DFT results

Crystal, Symmetry, System, Functional, Remark, Theoretical E_g [eV], observed
Cs4AuAgAs2, C2/m, -, DD-RSH-CAM, -, 1.94, -
VRuTaO6, P42nm, -, HSE, doubtful, 1.08, -
TiV₂Si₂, P4/mbm, -, SOGGA11, -, 0.00, -
Pb3ZnSTe2Se, Pm, -2.4% uniaxial strain along [001], HSE, -, 1.21, -
TiNbVN3, Cm, -, r²SCAN+SOC, -, 0.00, -
ZnGa4P4S, R3m, -, RS-DDH, -, 2.25, -
ordered AlP₀.₂₅As₀.₅Sb₀.₂₅, P-42m, constrained to the Ga₄PAs₂Sb lattice, HISS, -, 1.53, -
La₂Ir₂Au, Immm, -, HSE, -, 0.00, -
Li₅AgIn₂Al₄Se₁₂, I-4, -, HSE, -, 2.92, -
Mo₄SnPN₂, P-6m2, constrained to the Ti₄SnPN₂ lattice, HISS, -, 0.00, -
AuAgF₆, R-3, -, HISS, -, 3.28, -
wurtzite AlSb, P63mc, -, N12-SX, -, 1.71, "AlSb (zincblende, F-43m): band gap = 1.58 eV (300 K)"
Ga₃NPSb, P3m1, P = 2 GPa, HSEsol, -, 0.00, -
AlB2-type ZrB2, P6/mmm, +2.25% shear strain between [11-20] and [1-100], HSE, -, 0.00, -
CsTiO6I, P312, -1% biaxial strain in the (0001) plane, PBEsol0, -, 4.47, -
MnAl (manganese aluminum), P4/mmm, P = 15 GPa, HSE, -, 0.00, -